According to PET-OMat-S (machine-learned potential), L21 MnFe2Ga [Fm-3m, No. 225] (remark: not the ground state) has an atomic volume of 11.5 Å³ per atom. At the PBEsol+D3(BJ) level, Ga2 Ge1 Se1 [I-42d, No. 122] (P = 2 GPa) shows an atomic volume of 22.3 Å³ per atom. According to PET-MAD-S 1.6 (machine-learned potential), Cr1 Ti2 [Cmcm, No. 63] (+1.2% uniaxial strain parallel to [010]) has an atomic volume of 15.1 Å³ per atom. At the PET-MAD-S 1.6 (machine-learned potential) level, Pb4 Si3 Sn5 [P3m1, No. 156] shows an atomic volume of 33.3 Å³ per atom.